Computed values

Si0.5Ge0.5(100)-(2×1):H (one H per dimer atom), etch step (*Si)Ge(OH)3 + H2O(g) + H2O(g) → *SiH + Ge(OH)4(g) + H2O(g) (H2O breaking the last Ge-Si back bond, with a second H2O as the proton's relay; once the site has reacted with 2 H2O), at the Ge atom initially coordinated to three O at 1.78, 1.79 and 1.80 Å and one Si at 2.40 Å, breaking the 2.40 Å bond, 1.22 nm² supercell by r2SCAN+rVV10 (remark: may include the relief of strain in an etched pit; one random arrangement of the alloy) -> length of the new Si-H bond in the product 1.49 Å